Task: estimate the MACE-MPA-0 (machine-learned potential) result for AgLiCdSiS4 (I-4, #82).
Answer: shear modulus (Hill average) 17.39 GPa, Young's modulus (Hill average) 46.18 GPa, elastic constant C11 63.26 GPa, elastic constant C12 42.20 GPa, elastic constant C13 34.71 GPa and elastic constant C33 55.42 GPa

Task: estimate the PBEsol result for LiLu2NbO6 (R3, #146).
Answer: shear modulus (Hill average) 53.92 GPa, Young's modulus (Hill average) 129.5 GPa, elastic constant C11 209.2 GPa, elastic constant C12 88.22 GPa and elastic constant C13 23.69 GPa

Q: What does PET-OMAD-S (machine-learned potential) give for AuGeAs (P3m1, #156)?
A: The shear modulus (Hill average) is 27.32 GPa, the Young's modulus (Hill average) is 74.90 GPa, the elastic constant C11 is 125.4 GPa, the elastic constant C12 is 68.69 GPa, the elastic constant C13 is 90.60 GPa and the elastic constant C33 is 123.6 GPa.

Q: What does PET-MAD-S 1.6 (machine-learned potential) give for MgCdSSe (P4/mmm, #123)?
A: The shear modulus (Hill average) is 38.54 GPa, the Young's modulus (Hill average) is 98.12 GPa, the elastic constant C11 is 124.7 GPa, the elastic constant C12 is 47.11 GPa, the elastic constant C13 is 45.25 GPa and the elastic constant C33 is 123.6 GPa.

Q: What does SevenNet-l3i5 (machine-learned potential) give for K2SnTaO6 (Fm-3m, #225)?
A: The shear modulus (Hill average) is 74.52 GPa, the Young's modulus (Hill average) is 192.7 GPa, the elastic constant C11 is 292.6 GPa, the elastic constant C12 is 86.27 GPa, the elastic constant C44 is 59.81 GPa and the Poisson's ratio (Hill average) is 0.293.

Q: What does PET-OMat-S (machine-learned potential) give for Mg5Au3 (Cmmm, #65)?
A: The shear modulus (Hill average) is 26.78 GPa, the Young's modulus (Hill average) is 70.08 GPa, the Poisson's ratio (Hill average) is 0.308, the longitudinal speed of sound in a polycrystal is 3.512 km/s, the transverse speed of sound in a polycrystal is 1.848 km/s and the elastic Debye temperature is 231.1 K.

Q: What does LDA give for CuTlSe2 (P-4m2)?
A: The shear modulus (Hill average) is 19.86 GPa, the Young's modulus (Hill average) is 54.01 GPa, the elastic constant C11 is 96.01 GPa, the elastic constant C12 is 40.68 GPa, the elastic constant C13 is 56.31 GPa and the elastic constant C33 is 78.90 GPa.

Task: estimate the PET-OMAD-S (machine-learned potential) result for Lu5TlWO12 (P1, #1).
Answer: shear modulus (Hill average) 49.39 GPa, Young's modulus (Hill average) 129.4 GPa, Poisson's ratio (Hill average) 0.311, longitudinal speed of sound in a polycrystal 4.285 km/s, transverse speed of sound in a polycrystal 2.246 km/s and elastic Debye temperature 318.2 K

Task: estimate the PET-OMat-S (machine-learned potential) result for PtPdCo4 (F-43m, #216).
Answer: shear modulus (Hill average) 71.44 GPa, Young's modulus (Hill average) 187.9 GPa, elastic constant C11 246.5 GPa, elastic constant C12 131.0 GPa, elastic constant C44 82.33 GPa and highest zone-centre vibration of the computed cell 363.2 cm⁻¹

Task: estimate the AM05 result for KMg4P3 (P4/mmm, #123).
Answer: shear modulus (Hill average) 12.27 GPa, Young's modulus (Hill average) 32.25 GPa, elastic constant C11 91.38 GPa, elastic constant C12 14.99 GPa and elastic constant C13 6.45 GPa

Q: What does PET-MAD-S 1.6 (machine-learned potential) give for Ti5NbC3N3 (P3m1)?
A: The shear modulus (Hill average) is 169.1 GPa, the Young's modulus (Hill average) is 418.5 GPa, the elastic constant C11 is 477.4 GPa, the elastic constant C12 is 145.8 GPa, the elastic constant C13 is 169.4 GPa and the elastic constant C33 is 468.4 GPa.

Q: What does SevenNet-0 (machine-learned potential) give for Cd5Se4Te (R3m, #160)?
A: The shear modulus (Hill average) is 11.73 GPa, the Young's modulus (Hill average) is 32.17 GPa, the elastic constant C11 is 59.35 GPa, the elastic constant C12 is 33.31 GPa, the elastic constant C13 is 31.10 GPa and the elastic constant C33 is 64.74 GPa.

Task: estimate the PET-MAD-S 1.6 (machine-learned potential) result for Ti4Bi2Sb5As (Amm2, #38).
Answer: shear modulus (Hill average) 36.51 GPa, Young's modulus (Hill average) 95.49 GPa, highest zone-centre vibration of the computed cell 251.2 cm⁻¹, energy of mixing from Ti2BiSb3 and Ti2BiAs3 in the Fmm2 structure 13.58 meV/atom, Poisson's ratio (Hill average) 0.308 and longitudinal speed of sound in a polycrystal 4.020 km/s

Task: estimate the PBEsol result for LaRh2ZnIn2 (Cccm).
Answer: shear modulus (Hill average) 34.05 GPa, Young's modulus (Hill average) 92.75 GPa, highest zone-centre vibration of the computed cell 253.9 cm⁻¹, Poisson's ratio (Hill average) 0.362, longitudinal speed of sound in a polycrystal 4.194 km/s and transverse speed of sound in a polycrystal 1.951 km/s

Q: What does EAM (force field) give for NiCu2Al (I4/mmm, #139) (remark: doubtful: it relaxed to a cell whose proportions differ from the given one's by over 8%)?
A: The shear modulus (Hill average) is 21.88 GPa, the Young's modulus (Hill average) is 59.82 GPa, the elastic constant C11 is 87.97 GPa, the elastic constant C12 is 58.97 GPa, the elastic constant C13 is 75.43 GPa and the elastic constant C33 is 96.34 GPa.

Q: What does MACE-MPA-0 (machine-learned potential) give for ScNiPdIn (F-43m)?
A: The shear modulus (Hill average) is 36.11 GPa, the Young's modulus (Hill average) is 97.39 GPa, the elastic constant C11 is 173.1 GPa, the elastic constant C12 is 51.77 GPa, the elastic constant C13 is 96.04 GPa and the elastic constant C33 is 129.1 GPa.

Q: What does PET-MAD-S 1.6 (machine-learned potential) give for Zn2Y2Cu2As3P (Cm, #8)?
A: The shear modulus (Hill average) is 36.27 GPa, the Young's modulus (Hill average) is 94.88 GPa, the Poisson's ratio (Hill average) is 0.308, the longitudinal speed of sound in a polycrystal is 4.652 km/s, the transverse speed of sound in a polycrystal is 2.450 km/s and the elastic Debye temperature is 305.6 K.

Task: estimate the PET-OMat-S (machine-learned potential) result for HfRhPdCu (Pmmm, #47).
Answer: shear modulus (Hill average) 83.45 GPa, Young's modulus (Hill average) 216.5 GPa, Poisson's ratio (Hill average) 0.297, longitudinal speed of sound in a polycrystal 4.833 km/s, transverse speed of sound in a polycrystal 2.596 km/s and elastic Debye temperature 348.9 K

Task: estimate the PET-MAD-S 1.6 (machine-learned potential) result for CuGeAsSe (R3m, #160).
Answer: shear modulus (Hill average) 30.83 GPa, Young's modulus (Hill average) 80.03 GPa, elastic constant C11 110.3 GPa, elastic constant C12 48.36 GPa, elastic constant C13 36.70 GPa and elastic constant C33 131.0 GPa

Task: estimate the PBEsol result for CdHg2ZnTe4 (Pm).
Answer: shear modulus (Hill average) 15.13 GPa, Young's modulus (Hill average) 40.60 GPa, highest zone-centre vibration of the computed cell 172.3 cm⁻¹, energy of mixing from Cd3ZnTe4 and Hg3ZnTe4 in the Pm structure 1.990 meV/atom, Poisson's ratio (Hill average) 0.341 and longitudinal speed of sound in a polycrystal 3.013 km/s

Task: estimate the PET-OMAD-S+D3(BJ) (machine-learned potential) result for Br2ICl (C2/m).
Answer: shear modulus (Hill average) 10.84 GPa, Young's modulus (Hill average) 26.14 GPa, highest zone-centre vibration of the computed cell 279.0 cm⁻¹, energy of mixing from BrCl and BrI in the Cmcm structure -17.46 meV/atom and Poisson's ratio (Hill average) 0.205

Task: estimate the PET-OMAD-S (machine-learned potential) result for Nb3Al5 (Cmmm, #65).
Answer: shear modulus (Hill average) 69.48 GPa, Young's modulus (Hill average) 176.7 GPa, Poisson's ratio (Hill average) 0.272, longitudinal speed of sound in a polycrystal 6.449 km/s, transverse speed of sound in a polycrystal 3.611 km/s and elastic Debye temperature 473.8 K

In the lab, CaCO3 (R-3c) shows a shear modulus of 32 GPa (calcite, 298 K, polycrystalline average), a Young's modulus of 84.3 GPa (calcite), a C11 of 148.06 GPa (calcite, single crystal, 300 K), a C12 of 57.1 GPa (calcite, single crystal, 298 K) and a C13 of 54.64 GPa (calcite, single crystal, 300 K).
Q: What does PBEsol give for calcite (CaCO3)?
A: The shear modulus (Hill average) is 32.59 GPa, the Young's modulus (Hill average) is 86.24 GPa, the elastic constant C11 is 156.8 GPa, the elastic constant C12 is 64.80 GPa and the elastic constant C13 is 59.79 GPa.

Q: What does PBEsol give for Mg2SnSiO6 (C2/m, #12)?
A: The shear modulus (Hill average) is 53.01 GPa, the Young's modulus (Hill average) is 144.0 GPa, the highest zone-centre vibration of the computed cell is 732.3 cm⁻¹, the Poisson's ratio (Hill average) is 0.358, the longitudinal speed of sound in a polycrystal is 6.877 km/s and the transverse speed of sound in a polycrystal is 3.232 km/s.